{"compound": "aqueous cleavage of the Si-Si bond of SiH2(OH)-SiH2CH3 (a cluster model of carbon-doped silicon) by HF2⁻", "system": "3 further explicit waters, etchant at 1 mol/L, associative path", "method": "r2SCAN-D4/SMD//B3LYP-D4", "remark": "this method missed its lab check", "ΔG‡ at 25 °C (maximum rise in G from the reactants or any prior minimum) [kJ/mol]": 84.1, "log₁₀(k_TST/s⁻¹) per bond (25 °C, [etchant] = 1 M)": -1.9}
{"compound": "methylated amorphous SiO2 (a model of SiOCH), with 2.8 Si-CH3 and 1.4 OH per nm²", "system": "reaction [C8H17O3P]H* + Ru(EtCp)2 → [C8H17O3P]Ru(EtCp)* + EtCpH (Ru(EtCp)2 = bis(ethylcyclopentadienyl)ruthenium) at a full inhibitor layer of octylphosphonic acid (bound by OctPO3H2 + OH* → PC8H18O3* + H2O; 0.7 per nm²), 1.45 nm² cell", "method": "optB88-vdW//r2SCAN+rVV10", "remark": "not checked against measurements; an unconfirmed saddle; one patch of a glass that a learned potential made; the slab may have a lower form", "ΔETS (vs. separated reactants) [eV]": 0.86, "activation barrier from the adsorbed state [eV]": 2.05}
{"compound": "gaseous (SiMe2OMe)2O", "system": "name: 1,3-dimethoxytetramethyldisiloxane", "method": "ωB97M-V//ωB97X-D3(BJ)", "contribution of oxygen 2p atomic orbitals to the molecular orbital that loses an electron on vertical ionization [%]": 43, "contribution of carbon 2p atomic orbitals to the molecular orbital that loses an electron on vertical ionization [%]": 39, "contribution of hydrogen 1s atomic orbitals to the molecular orbital that loses an electron on vertical ionization [%]": 8, "√⟨r²⟩ of the orbital emptied upon vertical ionization [Å]": 2.2}
{"compound": "a free-standing (111) film of 8 cation layers cut from monoclinic (P21/c) ZrO2", "system": "in-plane lattice relaxed, with areas as cut, bare", "method": "r2SCAN+rVV10", "remark": "not checked against measurements", "surface energy per unit area (mean of both faces) [J m⁻²]": 1.53, "relative energy with the bulk monoclinic (P21/c) phase set to zero [meV per cation]": 294.9, "magnitude of the vacuum potential step across the slab [eV]": 0.00}
{"compound": "HI(ads) on Si-terminated WSi2(112), tetragonal phase", "method": "rev-vdW-DF2", "remark": "this method missed its lab check; some starts fell apart, so it may be short-lived", "surface binding energy of the adsorbate, Eb (negative if bound) [eV]": -0.34}
{"compound": "the reaction Al(CH3)3I* → Al(CH3)2I* + CH3* on Al-terminated γ-TiAl(110)", "method": "r2SCAN+rVV10//rev-vdW-DF2", "remark": "the same calculation in rev-vdW-DF2 missed its lab check; only an estimate, as no saddle converged; the slab's lower magnetic state isn't used; a reactant or product has no intact minimum; further bonds break past the saddle", "activation energy from the adsorbed reactant [eV]": 0.50}
{"compound": "Al(CH3)2ClI(ads) → Al(CH3)2Cl(ads) + I(ads) on θ-CuAl2(001) (Al termination, Cl precoverage 8.2 nm⁻²)", "system": "1.46 nm² cell", "method": "r2SCAN+rVV10//rev-vdW-DF2", "remark": "the same calculation in rev-vdW-DF2 missed its lab check on clean surfaces' barriers; the surface itself rearranges; the layer rearranges into a higher form than its reference, and a lower one may exist; only an estimate, as no saddle converged; it binds differently on the clean surface", "ΔETS relative to the clean surface (gas-phase reference for both) [eV]": 1.93}
{"compound": "4H-SiC", "space_group": "P63mc", "system": "Si on C's site next to interstitial F, 4H polytype, charge -1, on the C site with 4 Si at 1.88 to 1.90 Å", "method": "r²SCAN", "remark": "such values missed their lab check; the frozen core may make Si's shifts 10 to 20% too large", "initial-state chemical shift of the silicon 2p binding energy for one atom 1.1 Å from the centre of the defect, referenced to the perfect lattice [eV]": -3.21, "initial-state chemical shift of the silicon 2p binding energy for one atom 1.8 Å from the centre of the defect, referenced to the perfect lattice [eV]": -0.94, "initial-state EB(defective) − EB(pristine) for Si 2p, averaged over 2 atoms 2.2 Å from the defect center [eV]": -0.98, "initial-state EB(defective) − EB(pristine) for Si 2p, averaged over 2 atoms 2.7 Å from the defect center [eV]": -0.15, "initial-state chemical shift of the silicon 2p binding energy for one atom 3.0 Å from the centre of the defect, referenced to the perfect lattice [eV]": -0.25, "initial-state chemical shift of the silicon 2p binding energy for one atom 3.2 Å from the centre of the defect, referenced to the perfect lattice [eV]": -1.08}
{"compound": "an isolated pair of neutral Sr and Pd atoms", "system": "lowest electronic state found, spin-unrestricted", "method": "scalar-relativistic PBE0", "remark": "unlike r2SCAN's", "net unpaired electron count at an internuclear distance of 0.45 Å": 2}
{"compound": "amorphous gallium-zinc oxide (1:5 Ga:Zn)", "system": "O atom (bonded to 4 Zn; 3.31 Å from the defect) at an O vacancy holding two H (charge +2; as one H on metal and a hydroxyl; the missing O was bonded to 4 Zn; nearest metals Zn at 2.1 Å, Zn at 2.2 Å, Zn at 2.3 Å, Zn at 2.8 Å and Zn at 3.7 Å)", "method": "LAK on r2SCAN geometries", "remark": "such values missed their lab check; a learned potential made the glass", "¹⁷O quadrupolar coupling constant C_Q [MHz]": 1.96}
{"compound": "reaction Ti(CH3)* → Ti* + CH3* on Si-terminated C54-TiSi2(111)", "method": "r2SCAN+rVV10//rev-vdW-DF2", "remark": "this method puts whole depositions too far uphill", "reaction energy E_rxn, non-interacting separate adsorbates [eV]": 0.06}
{"compound": "Zn at the symmetric (11-22)[1-100] tilt GB in Ru (hcp)", "system": "substituting for Ru, 1.06 solute atoms per nm²", "method": "LAK + Landauer transport", "remark": "the same calculation in r2SCAN missed its lab check on pure metals' clean boundaries; may not be converged", "RA_doped − RA_clean [fΩ m²]": 0.084, "RA product [fΩ m²]": 0.478, "mean electron reflection probability [%]": 44.6, "conductance per area from the Landauer formula [×10¹⁵ S/m²]": 0.9338}
{"compound": "amorphous TiO2 with 4.1 OH/nm²", "system": "MoO2Cl2 adsorbed on a full inhibitor layer of aniline (bound by aniline + OH* → C6H6N* + H2O; 2.7 per nm²), 1.46 nm² cell, gas at 10 Pa", "method": "transition-state theory on optB88-vdW//r2SCAN+rVV10", "remark": "not checked against measurements; one patch of a glass that a learned potential made; with estimated vibrations", "log10 of the equilibrium fractional coverage of the molecular (non-dissociated) precursor state at 400 °C, ignoring its reactions": -2.4}
{"compound": "Σ37 (743)[-111] symmetric tilt grain boundary in bcc Nb", "method": "GGA-PBEsol", "remark": "not checked against measurements; may depend on the cell's size", "W_sep (work of separation) [J m⁻²]": 4.41}
{"compound": "Si(100)-(2×1):Cl with one Cl per dimer atom", "system": "reaction Mo(CO)6 → Mo(CO)5* + CO, 1.18 nm² cell", "method": "rev-vdW-DF2//r2SCAN+rVV10", "remark": "not checked against measurements", "energy change of reaction from isolated reactants to adsorbed products [eV]": 0.91, "net reaction energy with reactants and products at infinite separation [eV]": 1.03, "desorption energy of the gaseous by-product [eV]": 0.13}
{"compound": "hydroxylated monoclinic HfO2(-111) surface (2.3 terminal OH/nm², 2.3 bridging OH/nm²)", "system": "O atom (bonded to H and S; donating an H bond to O) of intact adsorbed MeSO3H, coverage 0.76 per nm²", "method": "r2SCAN ΔSCF on r2SCAN+rVV10 geometries", "remark": "not checked against measurements; at best metastable, as a reacted form is lower", "core-level O 1s binding-energy shift (relative to O bonded to H and S in gaseous MeSO3H) [eV]": -0.44, "initial-state part of the O 1s shift (relative to O bonded to H and S in gaseous MeSO3H) [eV]": 1.03, "final-state (screening) part of the O 1s shift (relative to O bonded to H and S in gaseous MeSO3H) [eV]": -1.47}
{"compound": "amorphous Al2O3 with 7.2 OH/nm²", "system": "MoO2Cl2 adsorbed on a full inhibitor layer of isopropanol (bound by iPrOH + OH* → C3H7O* + H2O; 3.6 per nm²), 1.11 nm² cell", "method": "ωB97M-V//r2SCAN+rVV10", "remark": "not checked against measurements; one patch of a glass that a learned potential made; the slab has a lower form", "non-dissociative adsorption energy (negative if bound) [eV]": -0.66}
{"compound": "ligand substitution [Ni(H2O)6]²⁺ + C3H10N2 ⇄ [Ni(C3H10N2)(H2O)4]²⁺ + 2 H2O in aqueous medium", "system": "ligand, in any protonation state: 1,3-diaminopropane", "method": "PBE0-D3(BJ)/SMD//B3LYP-D4 with no outer waters", "remark": "the same calculation in ωB97M-V/SMD missed its lab check; the method's mean absolute error on like measurements is 8.8 log units", "log K for binding at 25 °C": 15.0}
{"compound": "the gas-phase reaction Mo2O2Cl8 → 2 MoOCl4", "method": "ωB97M(2)//PBE0-D3(BJ)", "remark": "not checked against measurements", "heat of dissociation at 298 K [kJ/mol]": 48.7}
{"compound": "amorphous InGaZnO_x (In/Ga/Zn molar ratio 5/1/6)", "system": "interstitial H (charge 0; as H on metal; nearest metals Zn at 1.7 Å, Zn at 1.8 Å, Ga at 2.9 Å, In at 3.0 Å and Zn at 3.1 Å)", "method": "HSE06 on r2SCAN geometries", "remark": "not checked against measurements; a learned potential made the glass; the structure isn't a minimum in HSE06; this form is never the stable one in HSE06", "overall ESR hyperfine broadening from In, Ga and H nuclei (standard deviation σ) [mT]": 16.2, "square root of the second central moment of the full EPR spectrum due to In, Ga and H hyperfine interactions without the nucleus contributing most [mT]": 10.2, "participation ratio P of the spin distribution (~160-atom cell, whole cell = 1)": 0.056}
{"compound": "isolated V⁰–Tc⁰ atom pair", "system": "lowest electronic state found, relative to the separate atoms", "method": "scalar-relativistic CCSD(T)", "remark": "not checked against measurements; less sure, as one determinant describes the pair poorly", "energy relative to the separated atoms at R = 1.2 Å [eV]": 28.17, "energy relative to the separated atoms at R = 1.3 Å [eV]": 13.27, "energy relative to the separated atoms at R = 1.4 Å [eV]": 4.623, "energy relative to the separated atoms at R = 1.5 Å [eV]": -0.152, "energy relative to the separated atoms at R = 1.6 Å [eV]": -2.461}
{"compound": "bare Mo(110)", "system": "surface Mo atom (bonded to 10 Mo, and to In of the adsorbate; level with the adsorbate-free surface's top heavy atom; one of 3 alike) beside reacted InCl3 (split into In (on Mo) and 3 × Cl (on Mo)), coverage 0.89 per nm²", "method": "r2SCAN on r2SCAN+rVV10 geometries", "remark": "other products may be lower", "Bader atomic charge q(Mo) in the electronic ground state [e]": -0.09, "Q_Bader of Mo (final state, incl. core-hole charge) [e]": -0.54, "max–min spread in initial-state Mo 3d5/2 chemical shifts among like atoms [eV]": 0.16}
{"compound": "near-interfacial V_O in an amorphous Al2O3/InGa3Zn2O8 bilayer, both layers amorphous", "system": "1.6 Å into the amorphous InGa3Zn2O8 from interface 2, at a site bonded to 1 Ga + 2 Zn", "method": "HSE", "remark": "one site in one model; includes a wider rearrangement of the stack; a lower structure may be missing; this method missed its lab check", "effective correlation energy U for defect charge q = +1 [eV]": -2.01}
{"compound": "the gas-phase dissociation SeEtF⁺ → SeF⁺ + C2H5", "method": "ωB97M-V//ωB97X-D3(BJ)", "remark": "not checked against measurements", "E_diss at 0 K [eV]": 3.65}